First-principles data

Calculations on a top Hf atom (originally bonded to 5 F and 1 O) carrying 4 HCOO (the surface has 4 F fewer) on F-covered amorphous HfO2 (6.7 F atoms/nm²) (lateral cell area of 1.19 nm²) with r2SCAN+rVV10 (remark: a state may be metastable; one patch of a glass that a learned potential made; the surface is metastable, as it has a lower form) yield a Bader charge of the Hf atom of 2.76 e, a total Bader charge of the ligands of -2.90 e, an outward displacement of the Hf atom of 0.45 Å, a length of the Hf atom's shortest bond to the surface of 1.92 Å and a number of the Hf atom's remaining bonds to the surface of 2.

Calculations on the band of the bend of OH bonded to two Al (the highest in wavenumber of 3 such; one mode per cell) at the reacting site after the step O-H* + SiMe3(NMe2) → O-SiMe3* + HNMe2 on hydroxylated α-Al2O3(0001) surface with 15.3 bridging OH groups per nm² (lateral cell size 1.4 nm²) with r2SCAN+rVV10 (remark: such values missed their lab check in r2SCAN+rVV10; the product may have lower forms) yield a harmonic wavenumber of 1071 cm-1 and a harmonic wavenumber with D in place of H of 788 cm-1.